[transition-state theory on rev-vdW-DF2//r2SCAN+rVV10] bare Mo(110) surface, MoO2Cl2 adsorbed on a full inhibitor layer of methanesulfonic acid (bound by MeSO3H → CH3SO3* + ½ H2; 5.9 per nm²), 1.54 nm² cell, gas at 10 Pa (remark: not checked against measurements; with estimated vibrations): log10 of the equilibrium site occupancy (fraction of sites) by the intact molecule at 400 °C, neglecting reactions = -9.0
[transition-state theory on r2SCAN+rVV10] bare W(110), pentakis(dimethylamido)tantalum adsorbed on a full inhibitor layer of bis(dimethylamino)dimethylsilane (bound by SiMe2(NMe2)2 → SiC4H12N* + C2H6N*; 1.3 per nm²), 1.48 nm² cell, gas at 10 Pa (remark: not checked against measurements; with estimated vibrations): log10 of the equilibrium site occupancy (fraction of sites) by the intact molecule at 250 °C, neglecting reactions = -9.5
[transition-state theory on optB88-vdW//r2SCAN+rVV10] bare Ru(0001) surface, tetrakis(dimethylamido)hafnium adsorbed on a full inhibitor layer of 1,3-dimethylimidazol-2-ylidene (bound by IMe → C5H7N2* + ½ H2; 3.8 per nm²), less one molecule per cell,, 1.57 nm² cell, gas at 10 Pa (remark: not checked against measurements; with estimated vibrations): log10 of the equilibrium site occupancy (fraction of sites) by the intact molecule at 250 °C, neglecting reactions = -4.4
[transition-state theory on optB88-vdW//r2SCAN+rVV10] SiOCH, modeled as methylated amorphous SiO2 with 2.8 Si-CH3 and 1.4 OH per nm², C6H6 adsorbed, 1.45 nm² cell, gas at 10 Pa (remark: not checked against measurements; one patch of a glass that a learned potential made; the slab may have a lower form): log10 of the equilibrium site occupancy (fraction of sites) by the intact molecule at 250 °C, neglecting reactions = -4.5
[transition-state theory on optB88-vdW//r2SCAN+rVV10] a-TiO2 slab with 4.1 surface OH per nm², (1,3-cyclohexadiene)(p-cymene)ruthenium adsorbed, 1.46 nm² cell, gas at 10 Pa (remark: not checked against measurements; one patch of a glass that a learned potential made): log10 of the equilibrium site occupancy (fraction of sites) by the intact molecule at 250 °C, neglecting reactions = -0.8
[transition-state theory on optB88-vdW//r2SCAN+rVV10] TiN(100) (clean surface), tetrakis(dimethylamido)molybdenum adsorbed on a full inhibitor layer of butanethiol (bound by BuSH → C4H9S* + ½ H2; 5.6 per nm²), less one molecule per cell,, 1.78 nm² cell, gas at 10 Pa (remark: not checked against measurements; its electronic state is in doubt; the reference layer relaxed to a lower form; with estimated vibrations): log10 of the equilibrium site occupancy (fraction of sites) by the intact molecule at 250 °C, neglecting reactions = -6.4
[transition-state theory on r2SCAN+rVV10] a-HfO2 slab with 6.7 surface OH per nm², chlorotrimethylsilane adsorbed, 1.19 nm² cell, gas at 10 Pa (remark: not checked against measurements; one patch of a glass that a learned potential made): log10 of the equilibrium site occupancy (fraction of sites) by the intact molecule at 250 °C, neglecting reactions = -4.8
[transition-state theory on r2SCAN+rVV10] hydroxylated m-ZrO2(-111) with 4.5 bridging OH/nm², bis(ethylcyclopentadienyl)ruthenium adsorbed on a full inhibitor layer of trimethoxy(propyl)silane (bound by Si(nPr)(OMe)3 + H* → SiC5H13O2* + CH4O; 2.3 per nm²), 1.33 nm² cell, gas at 10 Pa (remark: not checked against measurements; with estimated vibrations): log10 of the equilibrium site occupancy (fraction of sites) by the intact molecule at 250 °C, neglecting reactions = -8.6
[transition-state theory on optB88-vdW//r2SCAN+rVV10] Si(100)-(2×1):H with one H per dimer atom, butanethiol adsorbed, 1.18 nm² cell, gas at 10 Pa (remark: not checked against measurements): log10 of the equilibrium site occupancy (fraction of sites) by the intact molecule at 250 °C, neglecting reactions = -8.3
[transition-state theory on HSE06-D3(BJ)//r2SCAN+rVV10] amorphous Si3N4 with 4.3 NH2 and 4.3 NH per nm², carrying the product of N-H* + Mo(NtBu)2(NMe2)2 → N-Mo(NtBu)2(NMe2)* + HNMe2, H2 adsorbed, 2.33 nm² cell, gas at 10 Pa (remark: not checked against measurements; one patch of a glass that a learned potential made; the slab has a lower form): log10 of the equilibrium site occupancy (fraction of sites) by the intact molecule at 250 °C, neglecting reactions = -7.5
[transition-state theory on HSE06-D3(BJ)//r2SCAN+rVV10] a-Al2O3 slab with 7.2 surface OH per nm², H2 adsorbed on a full inhibitor layer of bis(dimethylamino)dimethylsilane (bound by SiMe2(NMe2)2 + H* → SiC4H12N* + C2H7N; 1.8 per nm²), 1.11 nm² cell, gas at 10 Pa (remark: r2SCAN+rVV10 missed its lab check on layers' densities and losses; one patch of a glass that a learned potential made; the slab has a lower form): log10 of the equilibrium site occupancy (fraction of sites) by the intact molecule at 250 °C, neglecting reactions = -9.0
[transition-state theory on optB88-vdW//r2SCAN+rVV10] disordered RuO2 on Ru(0001) with an OH density of 3.8 nm⁻² (ruthenium native-oxide model), HfCl4 adsorbed on a full inhibitor layer of acetic acid (bound by AcOH + OH* → C2H3O2* + H2O; 3.8 per nm²), 1.57 nm² cell, gas at 10 Pa (remark: not checked against measurements; its electronic state is in doubt; one patch of a glass that a learned potential made; with estimated vibrations): log10 of the equilibrium site occupancy (fraction of sites) by the intact molecule at 250 °C, neglecting reactions = 0.0
[transition-state theory on r2SCAN+rVV10] a-Ta2O5 slab with 4.7 surface OH per nm², tricarbonyl(trimethylenemethane)ruthenium adsorbed on a full inhibitor layer of (dimethylamino)trimethylsilane (bound by SiMe3(NMe2) + H* → SiC3H9* + C2H7N; 3.9 per nm²), 1.27 nm² cell, gas at 10 Pa (remark: not checked against measurements; one patch of a glass that a learned potential made; the slab has a lower form; with estimated vibrations): log10 of the equilibrium site occupancy (fraction of sites) by the intact molecule at 250 °C, neglecting reactions = -9.3
[transition-state theory on r2SCAN+rVV10] bare Cu(111) surface, pentakis(dimethylamido)tantalum adsorbed, 0.88 nm² cell, gas at 10 Pa (remark: crowded by its periodic images): log10 of the equilibrium site occupancy (fraction of sites) by the intact molecule at 250 °C, neglecting reactions = -1.7
[transition-state theory on optB88-vdW//r2SCAN+rVV10] bare Pt(111) surface, (1-ethyl-1,4-cyclohexadiene)(ethylbenzene)ruthenium adsorbed, 1.07 nm² cell, gas at 10 Pa (remark: not checked against measurements; crowded by its periodic images; its electronic state is in doubt; the adsorbed molecule has a nearly broken bond): log10 of the equilibrium site occupancy (fraction of sites) by the intact molecule at 250 °C, neglecting reactions = 0.0